First-principles data

the reaction Ru(EtCp)(dmpd)* → Ru(CH3C(CH)CHC(CH2)CH3)(EtCp)* + H* on Ru(0001) precovered with 1.3 dmpd per nm², 1.59 nm² cell, dmpd: 2,4-dimethylpentadienyl by r²SCAN+rVV10//rev-vdW-DF2 (remark: the same calculation in rev-vdW-DF2 missed its lab check on clean surfaces' barriers; any barrier to entering the layer is left out) -> energy of the transition state relative to the gas-phase reactant -0.90 eV